Simulation summary

Calculations on K4SnS4 [P-43m] ((001)-plane biaxial strain: +0.75%) with PET-MAD-S 1.6 (machine-learned potential) yield an energy relative to the unstrained structure of 0.492 meV atom⁻¹ and a mean in-plane normal stress in the tension-positive convention of 0.331 GPa.